Simulation summary

[r2SCAN+rVV10] alpha-MoHg2O4, ε = +2.4% along [001], all other strain components zero: hole mass (harmonic mean over directions) = 0.580 m_e, energy relative to the unstrained cell = 2.738 meV/atom, uniaxial stress, positive in tension = 2.607 GPa